Computed values

Gd1 In13 Se21 (P3) by r2SCAN+rVV10 (remark: the magnetic order is undecided) => magnetization M 0.20 μB per atom
ordered CaGa1.75Al0.25O4 (Pmn21) by hybrid DFT (HSE06) => computed electronic band gap Eg with SOC included 5.27 eV
Cs4IrSi22 (P42/mmc) by DFT (r2SCAN) => magnetization M 0.00 μB per atom
Cs10 Si4 Te3 (R3m) by r2SCAN+rVV10 => magnetization M 0.00 μB per atom
Gd3 H1 K3 N1 O5 (C2/m), (10-1) facet by DFT (r2SCAN) => surface energy σ 0.64 J m⁻²
RbAgCuTaS4 (Ama2) by DFT (r2SCAN) => heat of formation -0.97 eV per atom
Sb3 Se17 W10 (Pm) by r2SCAN+rVV10 => bulk elastic modulus 47 GPa
Hf2TiNb4C5 (P-1) by DFT (r2SCAN) => modulus of elasticity in shear 123 GPa, E-modulus 308 GPa